First-principles data

MACE-MPA-0+D3(BJ) (machine-learned potential) gives Hf2ZrBa3O9 in Cmmm a volume of 15 Å³/atom. PBEsol+SOC predicts that BaSi in Cmcm has a density of states within about 0.2 eV of the Fermi level of 0.362 states/eV per atom and a mean Fermi velocity of 3.331 10⁵ m/s.